4H-SiC (space group P63mc), Ag on Si's site, on the hexagonal site of Si, net spin 3 μB at charge 0 and 2 μB at charge -1 by HSE06 (remark: the spin is unsure) → (0/-1) defect level above the top of the valence band 1.47 eV, (0/-1) defect level below the bottom of the conduction band 1.67 eV
tetragonal BaTiO3 (space group P4mm), Y on Ti's site by DD-RSH-CAM (remark: the perfect host is probably unstable at 0 K; this method missed its lab check) → (0/-1) defect level above the top of the valence band 1.02 eV, (0/-1) defect level below the bottom of the conduction band 3.33 eV